orthorhombic AtBaO₂Sb [Cmcm, #63] by r²SCAN + spin-orbit coupling → magnitude of the valence-band spin splitting 0.00 meV, valence-band spin-splitting strength αv 0.00 eV Å, spin-orbit-induced spin splitting in the conduction band 0.00 meV, conduction-band spin-splitting coefficient α 0.00 eV Å